With rev-vdW-DF2, we obtain for Ir(C<sub>2</sub>H<sub>4</sub>)<sub>2</sub>(C5H7O2) on Si-precovered Ir(211) (2.2 Si per nm²) (1.82 nm² cell, acac: acetylacetonate) (remark: this method missed its lab check on clean surfaces; an adsorbed state may be short-lived) an adsorption energy (negative if bound) of -3.62 eV.
Calculations on SiH3(NMe2) adsorbed on bare tetragonal SrTiO3(001), SrO-ended (intact molecule, surface coverage 0.83 nm^-2) with rev-vdW-DF2//r²SCAN+rVV10 (remark: not checked against measurements; the real surface's reconstruction is left out) yield an adsorption energy (negative if bound) of -1.82 eV.